## (11-20) PtAgCu2 surface (space group #166), 5.4 Å slab
PET-OMat-S (machine-learned potential) results
surface energy: 1.46 J/m2